DFT results

PBEsol run on WVO4 (Cmmm), -2% uniaxial strain along [100] finished: volume = 10.3 Å³ per atom
PET-OMat-S (machine-learned potential) run on ordered In0.5Al0.5Sb (#160) finished: shear modulus (Hill average) = 21.58 GPa, Young's modulus (Hill average) = 55.54 GPa, elastic constant C11 = 77.01 GPa, elastic constant C12 = 29.49 GPa, elastic constant C13 = 24.00 GPa, elastic constant C33 = 81.54 GPa
HSE06@PBE run on Y2PF3 (Cmmm), at 2 GPa finished: calculated band gap = 1.84 eV
r2SCAN run on tellurium (#221) finished: density = 6.542 g/cm³, mean distance to the nearest neighbour = 3.188 Å, lattice constant a = 3.188 Å, shortest distance from Te to another atom = 3.188 Å [expt.: Te (amorphous): density 6 g/cm³ (293 K)]
revPBE run on Cu2InScO4 (#10) (remark: doubtful: it includes the strain energy of another functional's geometry) finished: energy of formation = -1.61 eV per atom
PBEsol run on ordered Ge0.25Si0.75O2 (#71), -4.5% [010] uniaxial strain finished: uniaxial stress, positive in tension = -28.41 GPa
PBE run on kappa-Hf9W4Ni finished: net moment = 0.00 μB per atom
PBE run on simple cubic bismuth finished: density = 9.905 g/cm³, mean distance to the nearest neighbour = 3.272 Å, lattice constant a = 3.272 Å, mean distance from the Bi site to its 6 nearest neighbours = 3.272 Å [expt.: Bi (A7, R-3m): density 9.8 g/cm³ (293 K)]
PBE run on SrIn2 (#194), -2% [1-100] uniaxial strain finished: volume = 30.3 Å³ per atom
PBEsol run on ordered Ta0.25Nb0.75O2 (#65), +1% [001] uniaxial strain finished: density of states within about 0.4 eV of the Fermi level = 0.479 states/eV per atom, energy relative to the unstrained cell = 0.875 meV/atom, uniaxial stress, positive in tension = 2.198 GPa
PET-OMat-S (machine-learned potential) run on Pt10HgPbSi2 (#47), biaxial ε∥ = -1.5%, (100) plane finished: volume = 16.5 Å³ per atom
PBEsol run on Mn2FeTe3 (#155) (remark: doubtful: it includes the strain energy of another functional's geometry) finished: energy of formation = 0.05 eV per atom
PBE run on TaCrH (#38) finished: volume = 10.7 Å³ per atom
PBE run on Sr2OsGeO6 (#225) (remark: doubtful) finished: largest spin moment on one atom = 1.313 μB
PBEsol run on MnRu3 (#10), fixed MnFe3 cell finished: density of states within about 0.2 eV of the Fermi level = 1.112 states/eV per atom, mean Fermi velocity = 3.241 10⁵ m/s, spin polarisation near the Fermi level = 22.45 %, largest spin moment on one atom = 1.718 μB
PBEsol run on lithium hydroxide (#160), -4.5% [0001] uniaxial strain finished: static permittivity = 8.3